We ran r2SCAN+rVV10 on hexagonal BN (0001) grown on α-SnWO4 (110) and found that its work of separation (WoS) is 0.23 J/m2, its smallest cross-interface atomic separation is 2.58 Å and its interface dipole is -0.32 eV.

We ran r2SCAN+rVV10 on R-3m B13C2(01-12) on Fm-3m HgF2(110) (remark: this method failed a lab check: work of separation) and found that its work of separation (WoS) is 4.51 J/m2.